2H-WSe2 (P63/mmc), interstitial N by DD-RSH-CAM → PL FWHM (300 K, hole capture, initial charge -1) 0.17 eV